Simulation summary

N_O in low-density a-InGaZnO₄ (4.75 g/cm³), O site, original bond lengths 1.82 Å (Ga), 2.15 Å (In), 2.16 Å (In); HISS (remark: a learned potential made the glass; not checked against measurements, and a related check on crystals missed; a single hole may be bound too weakly; one site in one model); (0/+1) donor level below the conduction band 2.44 eV; (-1/0) acceptor level below the conduction band 0.90 eV; (0/+1) donor level above the valence band 1.11 eV; (-1/0) acceptor level above the valence band 2.65 eV
MoC [P-6m2, hexagonal], shear displacement by [0001] across the (01-10) plane; PBEsol on r2SCAN geometries (remark: not checked against measurements); γ_us (normal relaxation only) 2494 mJ/m²
reaction Sc(CH3NC(CH3)NCH2)* → Sc* + CH3NC(CH3)NCH2* on Al/Sc-terminated Al3Sc(111) precovered with 12.1 N per nm², lateral cell area: 1.16 nm²; harmonic transition-state theory on optB88-vdW//rev-vdW-DF2 (remark: the same calculation in rev-vdW-DF2 missed its lab check on clean surfaces' barriers; the surface itself rearranges; the layer rearranges into a higher form than its reference, and a lower one may exist; the layer has a lower arrangement that the search missed; counts from the reactant's rearranged layer; the top may be too high, as its layer is in a higher form than the reactant's; may include a further rebuilding of the surface; only an estimate, as no saddle converged); log10 k_b (s⁻¹ per site, unit coverages) at 300 °C -3.9
a free-standing (10-10) film of 4 cation layers cut from hexagonal (P-3m1) La2O3, indexed on a 3.9 × 3.9 × 6.1 Å cell, bare; HSE06 on r2SCAN+rVV10 geometries (remark: this method missed its lab check; it may have no barrier to the lower form; only metastable; the k-mesh can miss a band edge); ionisation potential from the bulk valence band maximum at the higher-vacuum-level face 6.22 eV; bulk-referenced ionization potential on the side with the lower vacuum level 6.19 eV
reaction Ru(PhEt)(chd)* → Ru(cyclo[C(CHCH3)CHCHCHCHCH])(chd)* + H* on Ru(0001) precovered with 3.8 NH per nm², 1.59 nm² cell, PhEt: ethylbenzene, chd: 1,3-cyclohexadiene; harmonic transition-state theory on optB88-vdW//rev-vdW-DF2 (remark: the same calculation in rev-vdW-DF2 missed its lab check on clean surfaces' barriers; any barrier to entering the layer is left out; may be too fast, as any rise to the separated fragments isn't counted); decadic logarithm of the reactive sticking coefficient at 300 °C in the absence of blocking by the layer 0.0
a-SiO₂ (4.1 OH/nm²), reaction [C4H9O3P]H* + MoCl5 → [C4H9O3P]MoCl4* + HCl at a full inhibitor layer of butylphosphonic acid (bound by BuPO3H2 + OH* → PC4H10O3* + H2O; 3.4 per nm²), surface cell area 1.45 nm², p = 10 Pa; transition-state theory on optB88-vdW//r2SCAN+rVV10 (remark: not checked against measurements; a chelated product may be lower; an unconfirmed saddle; one patch of a glass that a learned potential made; the slab has a lower form; with estimated vibrations); log10 of the reverse rate constant in s⁻¹ at 400 °C 7.7
adsorbed H₂ + adsorbed Cl → adsorbed HCl + adsorbed H over Cu(111); RPBE//rev-vdW-DF2 (remark: not checked against measurements); energy of reaction with all species adsorbed separately 0.57 eV
Al at the Σ3 (112)[1-10] symmetric tilt grain boundary of bcc Mo, A = 0.73 nm² per solute; DFT-PBEsol (remark: only its sign in r2SCAN was checked against measurements); ΔW_sep per solute atom (Rice-Wang), solute at the most stable site of either fracture surface, negative for embrittlement -0.83 eV
gas-phase reaction Mo(CH2CHCH2)4 → Mo(CH2CHCH2)2 + CH2CHCH2CH2CHCH2; r2SCAN+rVV10//PBE0-D3(BJ) (remark: not checked against measurements; a ground state's spin is unsure); 298 K enthalpy of reaction 226.3 kJ/mol
diffusion of the Co vacancy along the Σ9 (221)[1-10] symmetric tilt grain boundary in fluorite CoSi2; DFT-PBEsol (remark: not checked against measurements); defect formation energy at the boundary minus that of the same defect in bulk CoSi₂ -0.80 eV
gaseous benzenethiol (PhSH), C atom (bonded to H and 2 C; C-C 1.39 Å; the lower in binding energy of 2 such), isolated molecule; r2SCAN+rVV10; bond distance R(C–H) 1.08 Å
bare Pd(111), surface Pd atom (bonded to 9 Pd; level with the surface's top heavy atom; one of 16 alike); PBEsol ΔSCF on r2SCAN+rVV10 geometries; Fermi-referenced Pd 3d5/2 XPS binding energy calibrated to a single measured peak 334.79 eV; Pd 3d5/2 core-level shift with respect to the substrate line -0.29 eV
amorphous GaZnO_x (Ga/Zn = 2/1), O atom (bonded to 2 Ga and 1 Zn at 1.88 to 2.13 Å), quenched structure 1, no defects; LAK on r2SCAN geometries (remark: such values missed their lab check; a learned potential made the glass); oxygen-17 quadrupolar coupling C_Q -3.68 MHz
the aqueous half-reaction [MoOF4(H2O)]⁻ + e⁻ ⇌ [MoF4(OH)2]²⁻; r2SCAN-D4/SMD//B3LYP-D4 with 12 explicit outer waters (remark: the method's mean absolute error on like measurements is 0.30 V); standard electrode potential relative to the standard hydrogen electrode (SHE) -0.90 V
stack of α-In2Se3 (fourfold side down), α-In2Se3 (fourfold side up) and α-In2Se3 (fourfold side down) (bottom to top) in AbBcA BcAaB AbBcA stacking, site order: bottom to top, uppercase = anion; HSE06 on r2SCAN+rVV10 geometries (remark: not checked against measurements); calculated bandgap 1.2 eV
bare AlN(10-10), Cl atom (bonded to Mo) of intact adsorbed MoO2Cl2, coverage 1.08 per nm²; HSE06 ΔSCF on r2SCAN+rVV10 geometries (remark: its lab check passed, but had no case like this; partly dissociated, with a bond stretched by over 18%; at best metastable, as a reacted form is lower; less sure, as electrons probably drifted into a level that the hole pulls down); E_B(Cl 2p3/2) (adsorbate-free surface E_vac = 0, calibrated to one experimental line) 204.20 eV
the gas-phase reaction Ir(hfac)(CO)2 → Ir(CO)2 + hfac, hfac: hexafluoroacetylacetonate; CCSD(T)//PBE0-D3(BJ) (remark: not checked against measurements; spin-orbit coupling is treated only roughly); 298 K enthalpy of reaction 456.2 kJ/mol
B-doped Ir(100) (one substitutional dopant, site 1.8 Å below the surface), B shifts off the site during geometry optimization; rev-vdW-DF2 (remark: this method missed its lab check on pure metals; the real surface reconstructs, unlike this one); substitutional impurity formation energy (μ_B set by gaseous BH₃ minus 3/2 H₂, μ_Ir by bulk solid Ir) -0.90 eV; ΔE_seg (this site minus the equivalent site at 3.8 Å depth) -1.58 eV
Al₈Mo₃ [C2/m, monoclinic], native Mo interstitial, unit cell angle β = 101°; r2SCAN + transition-state theory with r2SCAN vibrations (remark: this method missed its lab check on diffusion in compounds; its lowest form is Mo on Al's site plus Al interstitial; a lower path may exist; the path runs obliquely to this direction); log10 of the defect diffusion coefficient along the c axis in cm²/s at 300 °C -12.4
non-crystalline In–Ga–Zn oxide with [In]:[Ga]:[Zn] = 10:1:1, In atom (bonded to 6 O at 2.11 to 2.30 Å) (the lower in coupling of 2 such), quenched structure 3, no defects; HSE06 on r2SCAN geometries (remark: such values missed their lab check, which had only other elements; a learned potential made the glass); quadrupole coupling constant C_Q of ¹¹⁵In 118 MHz
isolated system of one neutral neon atom and one neutral thallium atom, lowest state found, φ defined by V(r) = (Z_1Z_2e²/4πε_0r)φ(r); scalar-relativistic r2SCAN (remark: not checked against measurements; lacks spin-orbit coupling, which matters here); Coulomb screening function at an internuclear distance of 0.9 Å 0.0125; Coulomb screening function at an internuclear distance of 1 Å 0.00903; Coulomb screening function at an internuclear distance of 1.1 Å 0.00650; Coulomb screening function at an internuclear distance of 1.2 Å 0.00459; Coulomb screening function at an internuclear distance of 1.3 Å 0.00322; Coulomb screening function at an internuclear distance of 1.4 Å 0.00226
the gas-phase dissociation AlCl(NEtMe)⁻ → Al(NEtMe) + Cl⁻; ωB97M-V//ωB97X-D3(BJ) (remark: not checked against measurements); dissociation energy at 0 K 1.47 eV
bare RuAl(110) surface, O atom (in C8H10O2Ru; bonded to C, and to Ru of the surface; one of 2 alike) of reacted tricarbonyl(2,3-dimethylbutadiene)ruthenium (split into C8H10O2Ru (on Al and Ru) and CO (on Ru)), at a coverage of 1.00/nm²; PBEsol ΔSCF on r2SCAN+rVV10 geometries (remark: its lab check passed, but had no case like this; other products may be lower); Fermi-referenced O 1s XPS binding energy calibrated to a single measured peak 530.90 eV
gas-phase reaction Si(CH3)3(N(C(CH3)(NCH3))(CH3)) → CH3NC(CH3)NCH2 + SiH(CH3)3; transition-state theory on r2SCAN-D4//PBE0-D3(BJ) with Lindemann falloff (remark: the same calculation in ωB97M-V missed its lab check on main-group rates); base-10 logarithm of the reaction rate constant in s⁻¹ at 300 °C in N₂ at 100 Pa -13.9